DFT results

Task: estimate the DFT-r2SCAN result for Bi2O3 (P21/c) (at 300 K).
Answer: κph 0.97 W/mK, monoisotopic lattice thermal conductivity 0.97 W/mK, polycrystalline lattice thermal conductivity (100 nm grain size) 0.88 W/mK, lattice component of thermal diffusivity 0.46 mm²/s, volumetric heat capacity at constant volume 2.09 MJ/(m³ K) and anharmonic phonon linewidth as a percentage of phonon frequency (weighted by heat capacity) 5.7

Task: estimate the DFT-HSE06 result for triclinic B₄O₁₂Sc₃Y (No. 2).
Answer: high-frequency relative permittivity 3.31, RI 1.82, birefringence δ 0.083, reflectivity below the band gap 0.085 and electronic dipole polarizability 21.8 Å³ per formula unit

Task: estimate the DFT-r2SCAN result for CaB2C6 (Fmm2) (remark: signs depend on the cell's orientation).
Answer: linear electrooptic coefficient r33 (electronic only) 13.3 pm/V, linear electrooptic coefficient r51 (electronic only) -11.2 pm/V, linear electrooptic coefficient r13 (electronic only) -10.3 pm/V, linear electrooptic coefficient r23 (electronic only) 1.34 pm/V and linear electrooptic coefficient r42 (electronic only) 0.37 pm/V

Q: What does DFT-r2SCAN give for cubic Ca₃Ni₄Si₄ (No. 217)?
A: The temperature coefficient of resistivity at 300 K is 0.39 % per K, the specific electrical resistance at 77 K is 4.4 μΩ-cm, the 300 K resistivity of a 8 nm line along the most conductive of the three axes is 49 μΩ-cm, the current-weighted carrier mean free path ℓ (300 K) is 5.2 nm, the Drude momentum relaxation time at 300 K is 13 fs and the electronic thermal conductivity from the Wiedemann–Franz law at 300 K is 20 W/mK.

Q: What does DFT-r2SCAN give for tetragonal Cu₄P₈Si (No. 88)?
A: The formation energy is -0.2 eV/atom.

Task: estimate the HSE06 + spin-orbit coupling result for Zr2Pd2AlSb (I-42d).
Answer: undoped Seebeck coefficient α at 600 K (scattering rate ∝ DOS) -649 μV K⁻¹ and undoped Seebeck coefficient α at 900 K (scattering rate ∝ DOS) -456 μV K⁻¹

Q: What does DFT-r2SCAN give for orthorhombic CsF₂H₄N (No. 62)?
A: The highest LO frequency of the IR-active modes is 3269 cm^-1.

Task: estimate the r²SCAN + spin-orbit coupling result for BaMg2Sb2 (P-3m1) (remark: The undoped crystal's own electrons and holes change the coefficient by 10 μV/K or more up to 10¹⁸ per cm³ at 900 K, and the second set's often at heavier doping and lower temperature too. Those values hang on the gap, and on giving electrons and holes the same relaxation time. r2SCAN usually makes a gap too narrow. HSE06 gives these bands a gap of 1.14 eV).
Answer: undoped electrical conductivity over relaxation time along the a axis at 600 K 0.00065 ×10¹⁸ per Ω m s, undoped electrical conductivity over relaxation time along the a axis at 900 K 0.030 ×10¹⁸ per Ω m s, intrinsic σ/τ along c at 600 K 0.00026 ×10¹⁸ per Ω m s and intrinsic σ/τ along c at 900 K 0.012 ×10¹⁸ per Ω m s

Task: estimate the r²SCAN+rVV10 and r²SCAN result for monoclinic CdHgTe₂ (No. 8).
Answer: wavenumber of the most intense infrared band 123 cm^-1, intensity of the strongest infrared line 135 km/mol, total intensity of the IR-active modes 564 km/mol and highest LO frequency of the IR-active modes 158 cm^-1

Q: What does r²SCAN+rVV10 give for rhombohedral BiCuP₂Se₆ (No. 148) (calculated at 300 K)?
A: The median free path ℓ of the phonons that carry heat is 32 nm, the median group speed of heat-conducting phonon modes is 1.6 km/s and the median lifetime of heat-carrying phonons is 15 ps.

Task: estimate the r²SCAN+U and HSE06 result for cubic CoCr₄MgO₈ (No. 216).
Answer: wavenumber of the most intense infrared band 476 cm^-1, intensity of the strongest infrared line 6247 km/mol, total intensity of the IR-active modes 9351 km/mol and highest LO frequency of the IR-active modes 728 cm^-1

Task: estimate the DFT-r2SCAN result for tetragonal FeGa₃ (No. 136).
Answer: specific heat at constant volume at 298 K 0.348 J g⁻¹ K⁻¹